Simulation summary

The etch step Cl2(g) → 2 Cl (each on 3 Cu) (Cl2 breaking its Cl-Cl bond) on bare Cu(111) (0.88 nm² cell) was studied in r²SCAN+rVV10, where its zero-point contribution to the reaction energy, referenced to the separated reactants and taken to the product equals 0.02 eV.
Within r²SCAN+rVV10, the reaction Al (second layer) + Si (top layer) → Al (top layer) + Si (second layer) (direct exchange between the top two layers; the two bonded atoms swap places directly, with no adatom or vacancy to help) on clean Si(001)-(2×1) surface (2.36 nm² surface cell) (remark: not checked against measurements) is found to have a reaction energy (ΔE_rxn) of -0.38 eV and an energy of reaction to the product, lowest-energy site found of -0.58 eV.
the reaction Cu(vtms)* → Cu* + vtms* on Al-terminated θ-CuAl2(001) (vtms: vinyltrimethylsilane, SiC5H12) was studied in optB88-vdW//rev-vdW-DF2 (remark: this method puts whole depositions too far uphill; the surface itself rearranges), where its surface reaction energy ΔE, each adsorbate in its own cell equals -0.30 eV.
A Br atom (bonded to Hf, and to 3 Ru of the surface; one of 2 alike) of intact adsorbed HfBr4 on Ru(0001) slab with an ordered (2×2) overlayer of O adatoms in threefold hcp positions (¼ monolayer) (surface concentration Γ = 0.99 nm⁻²) was studied in r²SCAN+rVV10 (remark: partly dissociated, with a bond stretched by over 18%; a bond of the surface opens), where its Br-Hf bond distance equals 2.93 angstrom, its shortest Br(adsorbate)–Ru(surface) bond length equals 2.60 angstrom, its d_max(Br–Ru) to the surface equals 2.84 angstrom and its vertical distance above the highest heavy atom of the adsorbate-free surface equals 1.1 angstrom.
Within scalar-relativistic MP2, an isolated pair of neutral Ba and Hg atoms (lowest electronic state found, head-on collision, by centre-of-mass energy) (remark: not checked against measurements; less sure, as one determinant describes the pair poorly) is found to have a distance of closest approach at 1000 eV of 0.787 angstrom.
The reaction RuO4 → RuO4 (which only trades O with the surface, and is left with no bond to it) on a-SiO2 (F coverage: 4.1 nm⁻²) (cell footprint 1.45 nm², gas pressure set to 10 Pa) was studied in transition-state theory on rev-vdW-DF2//r²SCAN+rVV10 (remark: this method missed its lab check on sticking probabilities; a product has no bond to the surface, and might desorb; one patch of a glass that a learned potential made; other bonds change too; the slab has a lower form; with estimated vibrations), where its log10 of the backward rate constant (s⁻¹) at 250 °C equals -7.7.
Within r²SCAN, Mn incorporated on the Hf sublattice in monoclinic HfO2 (N↑ − N↓ equivalent to 4 μB at q = +1 and 3 μB at q = 0) (remark: the spin is unsure; one charge would lose its carrier to a band; the host also self-traps holes; from an extrapolated curve; such barriers missed their lab check, and real ones can be far lower) is found to have a classical activation energy for hole capture at charge 0, from the CC diagram of 0.20 eV and a Marcus barrier height for hole trapping at the defect with charge 0 of 0.22 eV.
Within RPBE//r²SCAN+rVV10, Mo(110) + 0.5 ML O (2×1, 3-fold hollow) + 14.3 F(ads) per nm² (1.12 nm² surface cell) (remark: a rebuilt layer, which a real surface needn't reach; r2SCAN+rVV10 missed its lab check on level shifts) is found to have an electron work function of 6.36 eV and a Δφ vs. the unmodified surface of 1.46 eV.
Within r²SCAN, an extra H atom in amorphous WN (in one cell, at the most stable site, with nearby atoms N 1.03, N 2.33, N 2.40 Å away, without zero-point energy) (remark: not checked against measurements; a learned potential made the glass) is found to have an energy of solution per solute atom at the most favorable site with respect to gas-phase H2 of -0.31 eV.
An O atom (bonded to 2 In and 1 Ga; 2.39 Å from the defect) at an O vacancy holding two H (charge 0; as two H on metals; the missing O was bonded to 3 In and 1 Ga; nearest metals In at 2.2 Å, In at 2.2 Å, In at 2.2 Å, Ga at 2.3 Å and In at 3.1 Å) in amorphous indium gallium zinc oxide with an atomic ratio of In:Ga:Zn = 4:1:1 was studied in LAK on r²SCAN geometries (remark: such values missed their lab check; a learned potential made the glass), where its ¹⁷O quadrupolar coupling constant C_Q equals 3.90 MHz.
A Zn atom (bonded to 4 O at 1.88 to 2.05 Å) in a-InGaZnO4 (low density, 4.75 g/cc) (melt-quench model no. 4, without defects) was studied in r²SCAN with semicore states (remark: such values missed their lab check; a learned potential made the glass), where its C_Q (e²qQ/h) of ⁶⁷Zn equals -16.5 MHz.
the MnP-type NiSi (110) twin boundary with Al in place of Si (1.47 solute atoms/nm²) was studied in GGA-PBEsol (remark: not checked against measurements), where its lowest segregation energy relative to the same kind of site in bulk NiSi (negative if bound) equals -0.29 eV.
the aqueous half-reaction [VO2Cl2]⁻ + H2O + H⁺ + e⁻ ⇌ [VOCl2(OH)(H2O)]⁻ was studied in r²SCAN-D4/SMD//B3LYP-D4 with 12 explicit outer waters (remark: the method's mean absolute error on like measurements is 0.30 V), where its standard half-cell reduction potential versus SHE equals 0.44 V.
the reaction SiHBr3* → SiBr3* + H* on Si-terminated C49-TiSi2(021) (axes a < c < b) was studied in rev-vdW-DF2, where its Si-H bond length in the transition state (breaking bond) equals 1.56 angstrom, its imaginary frequency of the transition state (magnitude, rigid slab) equals 125 cm^-1, its net adsorbate charge at the transition state from Bader analysis equals -0.19 e and its E_ZPE(TS) − E_ZPE(IS) equals -0.05 eV.
the first transition state in the aqueous cleavage of the Si-N bond of Si(NH2)2-NH in the ring Si(NH2)2NH(SiH2NH)3 (a cluster model of silicon nitride) by HF (3 further explicit waters, etchant at 1 mol/L, associative path; at this point: Si-F forms) was studied in B3LYP-D4/C-PCM, where its length of the Si–N bond to the leaving group equals 1.711 angstrom, its imaginary frequency (absolute value) equals 136 cm^-1, its d(Si–F) of the forming bond equals 2.302 angstrom and its angle θ between the incipient bond and the bond to the leaving group (LG) equals 80 deg.
Within r²SCAN-D4//ωB97X-D3(BJ), the gas-phase ion-pair formation e⁻ + SnCl2(NH3) → SnCl(NH3)⁺ + Cl⁻ + e⁻ (remark: not checked against measurements) is found to have a 0 K thermochemical threshold energy of 6.83 eV.
Within ωB97X-D3(BJ), gaseous BCl2(O2CH) (name: dichloro(formato)borane) is found to have a zero-point vibrational energy of 0.844 eV, a lowest harmonic frequency of 61 cm^-1 and a largest harmonic wavenumber of 3100 cm^-1.
Within PBE0-D3(BJ)/SMD//B3LYP-D4 with no outer waters, the electrode reaction [SnF3(OH)2(H2O)]⁻ + 2 H⁺ + 2 e⁻ = [SnF3]⁻ + 3 H2O in water (remark: the same calculation in ωB97M-V/SMD missed its lab check; the method's mean absolute error on like measurements is 0.38 V) is found to have a standard half-cell reduction potential versus SHE of 0.41 V.
Within CCSD(T) with measured sublimation enthalpies and rev-vdW-DF2's formation energy of the solid, the reaction Mo(N(CH3)2)4(g) + 8 SiHCl3(g) → MoSi2(s) + 6 SiCl4(g) + 4 CH3NCH2(g) + 6 H2(g) is found to have a ΔH(298 K) of reaction of 0.29 eV.
Within rev-vdW-DF2//r²SCAN+rVV10, the reaction B2H6(g) → BH3* + BH3(g) (dissociative adsorption) at two neighbouring top atoms (bare Si and bare Si) on Si(111) surface with all other surface sites capped by H (1.15 nm² surface cell) (remark: r2SCAN+rVV10 missed its lab check on barriers; a lower path may exist; the products lie above the transition state; the saddle covers only part of the step) is found to have an energy barrier measured from the adsorbed state of 0.18 eV, a TS energy vs. separated reactants of -0.17 eV and a maximum uphill energy along the full pathway through desorption, from any state to any later one of 0.93 eV.
a 6-atom Ta cluster on bare TaC(100) (lowest form found, unreacted with the surface) was studied in RPBE (remark: the same calculation in r2SCAN+rVV10 missed its lab check; a larger cell may hold a lower, longer shape), where its Eb/n relative to isolated adatoms (positive = attractive) equals 1.80 eV, its reaction energy for cluster(N) → cluster(N−1) + isolated adatom, all adsorbed equals 2.56 eV, its ΔE per atom relative to bulk metal equals 1.19 eV, its per-atom atomisation energy of the adsorbed cluster into gas-phase atoms, leaving the clean slab equals 6.29 eV and its energy to split into supported clusters of 4 and 2 atoms equals 2.02 eV.
the Wulff shape of rutile (P42/mnm) TiO2 (with water at a chemical potential of -1.0 eV from a free molecule's energy at 0 K, built from the faces (001), (100), (101), (110)) was studied in r²SCAN+rVV10 (remark: not checked against measurements), where its area share of the (110) faces equals 57 %, its area share of the (101) faces equals 38 %, its area share of the (100) faces equals 6 % and its area share of the (001) faces equals 0.0 %.
a P4mm BaTiO3(001) ferroelectric capacitor with SrO-terminated SrRuO3(001) top and bottom electrodes in short circuit (single-domain TiO2-terminated slab at -2.2% biaxial misfit strain, 17 cation layers thick, cubic perovskite SrRuO3 constrained to the slab's in-plane lattice, abrupt contacts) was studied in PBEsol with a finer k-mesh on r²SCAN+rVV10 geometries (remark: the same calculation in r2SCAN+rVV10 missed its lab check; sensitive to spin; a band edge is near the Fermi level in r2SCAN+rVV10, so carriers may spill into the film; includes any change in the interface's bonding), where its ΔφBn on switching P from pointing toward the electrode to pointing away from it equals 1.11 eV.
the reaction SiH* → H* + Si* on Rh(111) precovered with 7.9 CO per nm² (1.01 nm² cell) was studied in harmonic transition-state theory on rev-vdW-DF2 (remark: this method missed its lab check on clean surfaces' barriers; the barrier may be too high, as the path starts above the reactants' lowest state), where its 200 °C forward rate constant, log10(k/s⁻¹) equals 8.8, its 300 °C forward rate constant, log10(k/s⁻¹) equals 9.6, its 400 °C forward rate constant, log10(k/s⁻¹) equals 10.2 and its 300 °C reverse rate constant per site at unit coverages, log10(k/s⁻¹) equals 10.4.
Within r²SCAN + spin-orbit coupling + Boltzmann transport with a constant relaxation time, hexagonal NiRhP (P-62m) (r2SCAN-relaxed structure) (remark: the same calculation in r2SCAN missed its lab check on Hall coefficients for a constant mean free path; the mean Hall coefficient's sign depends on the scattering that is assumed) is found to have an ordinary Hall coefficient R0 at 295 K in a weak field parallel to a (negative for electron-like carriers) of 1.45 ×10⁻¹⁰ m³/C, a normal Hall coefficient at 295 K in a weak magnetic field parallel to c (negative for n-type conduction) of -2.72 ×10⁻¹⁰ m³/C and an orientation-averaged normal Hall coefficient at 295 K (low field, negative for n-type conduction) of 0.059 ×10⁻¹⁰ m³/C.
Within ωB97M-V without VV10//ωB97X-D3(BJ), gaseous GaMe(O2CH) (name: (formato)(methyl)gallium) (remark: not checked against measurements) is found to have a static electronic polarizability (αxx + αyy + αzz)/3 of 9.50 Å3.
PH3 adsorbate on a fluorinated wurtzite-type ZnO(10-10) slab, 11.9 F atoms/nm² (adsorbed without dissociation, 0.75/nm²) was studied in r²SCAN+rVV10 (remark: the surface is metastable, as it has a lower form; a bond of the surface opens), where its shortest interfacial P-Zn bond, adsorbate P to substrate Zn equals 2.35 angstrom and its largest P-H bond length change upon adsorption equals -0.016 angstrom.
Within r²SCAN + T-matrix and Boltzmann transport, Fe incorporated on the Ga sublattice in corundum-type Ga2O3 (neutral defect with 5 unpaired electrons, directionally averaged) (remark: this method missed its lab check; leaves out scattering by the defect's spin or reorientation) is found to have a kL (300 K, defect conc. 1e17 cm⁻³) of 16.3 W/(m·K), a κL at 300 K with 1 × 10¹⁸ defects/cm³ of 16.3 W/(m·K), a κph (T = 300 K, n_def = 1 × 10¹⁹ cm⁻³) of 16.3 W/(m·K), a phonon thermal conductivity at 300 K and a defect density of 1 × 10²⁰ cm⁻³ of 16.3 W/(m·K) and a phononic thermal conductivity at 300 K with 1 × 10²¹ defects per cubic centimetre of 15.6 W/(m·K).
Within HSE06 ΔSCF on r²SCAN+rVV10 geometries, an Al atom (in CH3Al; bonded to C, and to 3 O of the surface) of the adsorbed product of the step O-H* + O-AlMe2* → (O)2AlMe* + CH4 (earlier: AlMe3 monomer binds at O-H and loses Me as CH4) on hydroxylated (0001) surface of α-Al2O3 with a bridging OH density of 15.3 nm⁻² (surface concentration Γ = 0.73 nm⁻²) (remark: not checked against measurements; the product may have lower forms) is found to have a ΔBE(Al 2p3/2) vs. Al bonded to 3 C in AlMe3(g) of -1.98 eV.
Al(C2H5)3 on Al/Co-terminated CoAl(110) was studied in optB88-vdW//rev-vdW-DF2 (remark: the same calculation in rev-vdW-DF2 missed its lab check on binding energies; some starts fell apart, so it may be short-lived), where its Gibbs adsorption energy within the harmonic approximation at 200 °C and 10 Pa equals -0.25 eV, its Gibbs adsorption energy within the harmonic approximation at 300 °C and 10 Pa equals 0.04 eV and its Gibbs adsorption energy within the harmonic approximation at 400 °C and 10 Pa equals 0.32 eV.
Within rev-vdW-DF2, the surface reaction CH3CH2OH* + Cl* ⟶ CH3CH2O* + HCl* on the Ir(111) slab is found to have an O-H bond length in the transition state (breaking bond) of 2.39 angstrom, a d(H–Cl) at the transition state for the incipient bond of 1.31 angstrom, an imaginary frequency of the transition state (magnitude, rigid slab) of 219 cm^-1, a net adsorbate charge at the transition state from Bader analysis of -0.39 e and an E_ZPE(TS) − E_ZPE(IS) of -0.16 eV.
gaseous CrI2 (name: chromium diiodide) was studied in B2GP-PLYP-D3(BJ)//ωB97X-D3(BJ) (remark: not checked against measurements), where its adiabatic ionization potential with rearrangement of the cation equals 8.91 eV and its electron affinity E(optimized neutral) − E(optimized anion) equals 3.05 eV.